DFT results

Within r²SCAN, orthorhombic HfTaSi (space group Ima2, orthorhombic) is found to have a density of states within about 0.2 eV of the Fermi level of 0.496 states/eV per atom.